{"formula": "thermal ALD of Co on Co(0001) from Co(EtCp)2, then chd", "case": "doses: 10 Pa for 2 s then 100 Pa for 10 s, with 5 s purges, chd: 1,3-cyclohexadiene", "xc": "a mean-field microkinetic model on r2SCAN+rVV10//rev-vdW-DF2 (worse than guessing on published processes)", "remark": "this model missed its lab check; the model has no sink for the precursor's carbon, so any that stays limits growth; saturation is unsure, as dense layers rebuild the surface", "lower limit of the ALD temperature window (scanned from 50 to 400 °C) [°C]": 50}
{"formula": "thermal ALD of nickel on Ni(111) with Ni(CO)4 as the precursor, followed by O3 and then H2", "case": "doses: 10 Pa for 2 s then 100 Pa for 10 s then 100 Pa for 10 s, with 5 s purges", "xc": "a mean-field microkinetic model on optB88-vdW//rev-vdW-DF2 (worse than guessing on published processes)", "remark": "this model missed its lab check; the model has no sink for the precursor's carbon, so any that stays limits growth; saturation is unsure, as dense layers rebuild the surface", "lower limit of the ALD temperature window (scanned from 50 to 400 °C) [°C]": 50}